| compound | space group | case | method | remark | K0 [GPa] | experiment |
|---|---|---|---|---|---|---|
| rock-salt thallium(I) iodide | - | - | rSCAN | - | 16 | TlI (Cmcm): bulk modulus 17.1 GPa |
| ordered InTe0.5Se0.5 | R3m, no. 160 | - | PBE+D3(BJ) | - | 27 | - |
| LaScTa2Se8 | Cm | - | MACE-MPA-0 (machine-learned potential) | - | 35 | - |
| rutile tin dioxide | P4_2/mnm, no. 136 | rutile-type starting structure | DFT-PBE | - | 172 | bulk modulus 218 GPa (rutile, K' fixed at 7) |
| Ba3Ti2SnO9 | Cmm2 | - | rigid-ion Morse (force field) | doubtful | 160 | - |
| FeMn2Pt9 | P4/mmm, no. 123 | - | SevenNet-0 (machine-learned potential) | - | 225 | - |
| cubic BaZrO3 | Pm-3m | started as R3m | DFT-PBE | - | 149 | - |
| Cu3Zn2Al5 | Cm | - | PET-OMAD-S (machine-learned potential) | - | 95 | - |
| SiSn5 | P-3m1, no. 164 | - | DFT-r2SCAN | - | 48 | - |
| ordered InAs0.5Sb0.5 | P-4m2, no. 115 | lattice parameters set to In2PSb values | DFT (LDA) | - | 66 | - |
| N5NbV4 | R-3m, no. 166 | - | MACE-MPA-0 (machine-learned potential) | - | 273 | - |
| CdMg4O6Sn | P-3m1, no. 164 | - | PET-OMat-S (machine-learned potential) | - | 130 | - |
| In3GaSe4 | P3m1 | - | PET-OMat-S+D3(BJ) (machine-learned potential) | - | 28 | - |
| ordered Ga0.2Al0.8As | I-4, no. 82 | - | GFN1-xTB (tight binding) | - | 64 | - |
| MnS3Y | Pm-3m, no. 221 | - | PET-OMat-S (machine-learned potential) | - | 59 | - |
| w-BN | P63mc | - | MACE-MPA-0+D3(BJ) (machine-learned potential) | - | 432 | bulk modulus 400 GPa (wurtzite, 300 K) |